First-principles data

formula  space group  method  volume [Å³ per atom]
tetragonal MgRb₂Cl₂I₂  I4/mmm  r2SCAN meta-GGA  34.1
monoclinic BiLuYSbO₈  C2  HSE06 hybrid DFT  12.5